Within mBEEF, Ir₂CuPd (F222, orthorhombic) is found to have an electronic density of states near the Fermi level (within about 0.4 eV) of 0.823 states/eV per atom. Nb at the Ti position in L21 TiCu₂Al (1/8 substitution) was studied in HSE06, where its electronic density of states near the Fermi level (within about 0.4 eV) equals 0.347 states/eV per atom. A neutral H interstitial defect in VMo₂NbS₈ (Cm, monoclinic) (supercell size: 24 atoms) was studied in r2SCAN+D3(BJ), where its electronic density of states near the Fermi level (within about 0.4 eV) equals 0.387 states/eV per atom. A neutral Au vacancy (14-fold site) in Sc4Au3In (R-3m) (32-atom cell) was studied in r²SCAN, where its electronic density of states near the Fermi level (within about 0.4 eV) equals 0.743 states/eV per atom. MgPd₂Au₅ (Pbam, orthorhombic) was studied in OFR2, where its electronic density of states near the Fermi level (within about 0.4 eV) equals 0.277 states/eV per atom. A neutral Cr-on-Pd antisite (next to 4 Cr and 8 Pd) in VCrPd₆ (P4/mmm, tetragonal) (supercell size: 32 atoms) was studied in HSEsol, where its electronic density of states near the Fermi level (within about 0.4 eV) equals 0.578 states/eV per atom, its degree of spin polarisation around E_F equals 31.30 %, its M_tot per cell equals 26.36 Bohr magnetons and its largest single-site spin moment (m_max) equals 3.699 Bohr magnetons. Within HSE06, Sr6RhPt (P-31c) is found to have an electronic density of states near the Fermi level (within about 0.4 eV) of 0.524 states/eV per atom. Within r2SCAN+SOC, Ti at the Ca position in Ca₂PtNi₃ (R-3m, rhombohedral) (1/8 substitution) is found to have an electronic density of states near the Fermi level (within about 0.4 eV) of 0.796 states/eV per atom.